Calculated properties

| crystal | space group | case | theory | defect formation enthalpy ΔHf [eV] |
|---|---|---|---|---|
| Ga2NP | R3m | neutral Li interstitial, 28-atom cell, from the pure elements | PBEsol | 0.25 |